an isolated pair of neutral Al and As atoms, lowest electronic state found, head-on collision, by centre-of-mass energy / scalar-relativistic MP2 (remark: not checked against measurements) / internuclear separation at closest approach for E = 1000 eV: 0.4743 Å / internuclear separation at closest approach for E = 3000 eV: 0.3141 Å